r2SCAN run on Nb7Mo2 in Immm, orthorhombic finished: theoretical density = 8.92 g/cc, signed distance to the hull of all other phases (positive above) = 6 meV atom⁻¹, cohesive energy of the solid = 6.29 eV/atom, Fermi-level density of states = 1.11 per eV per atom
r2SCAN+rVV10 run on GaSiO3 in C2/c, monoclinic finished: theoretical density = 4.38 g/cc, signed distance to the hull of all other phases (positive above) = 178 meV atom⁻¹, cohesive energy of the solid = 5.65 eV/atom
r2SCAN+rVV10 run on LiTl4F5 in P-1, triclinic finished: theoretical density = 7.85 g/cc, signed distance to the hull of all other phases (positive above) = 68 meV atom⁻¹, cohesive energy of the solid = 3.63 eV/atom
optB86b-vdW run on BiSb2Te4 in R-3m, rhombohedral finished: theoretical density = 6.97 g/cc, signed distance to the hull of all other phases (positive above) = 57 meV atom⁻¹, Fermi-level density of states = 0.49 per eV per atom